{"compound": "Ta2VW3", "space_group": "No. 123", "system": "(110) slab, film thickness 4.5 Å", "method": "DFT (PBEsol)", "calculated band-gap energy [eV]": 0.0}